Computed values

When orthorhombic LaY₂RhPd₂Si₃ (space group Amm2) is calculated with DFT-LDA, the E_f is -0.95 eV atom⁻¹.
When orthorhombic NbSnS₄ (space group Pmmn) is calculated with MACE-MPA-0 (machine-learned potential) (remark: doubtful: it includes the strain energy of another functional's geometry), the E_f is -0.50 eV atom⁻¹.